First-principles data

| compound | method | ΔZPE of adsorption [eV] | Bader charge on the adsorbate (net) [e] | work function change upon adsorption at one adsorbate per 1.0 nm² [eV] | wavenumber of the stiffest harmonic adsorbate mode [cm-1] |
|---|---|---|---|---|---|
| adsorbed CH3CH(CH3)CH3 on Al-terminated NiAl(100) | rev-vdW-DF2 | -0.02 | -0.10 | -0.34 | 2992 |